garnet-type In2Ca3Si3O12 | DFT (r2SCAN) | formation energy -2.94 eV/atom
zinc-blende indium antimonide | DFT-PBE | density 5.38 g/cm³ | energy above competing phases -126 meV/atom | cohesive energy 2.63 eV/atom | states at Fermi level 0.004 per eV per atom [lab value: density 5.78 g/cm³ (300 K), cohesive energy 523 kJ/mol, or 2.71 eV per atom (298 K, enthalpy of atomization at 25 C)]
MgZnS2 [I-42d] | r2SCAN+rVV10 | computed band gap 3.38 eV
CdI2-type magnesium bromide [P-3m1] | vdW-DF3-opt2 | magnetic moment 0.00 μB/atom